DFT results

crystal & system & functional & remark & segregation energy from a substitutional site in bulk Si (negative if bound) (most stable site) [eV] \\
\hline
C-for-Si substitution at the Σ5 (210)[001] symmetric tilt boundary in diamond-cubic Si & charge 0, one solute atom per 0.99 nm² & HSE06 & not checked against measurements & -0.44 \\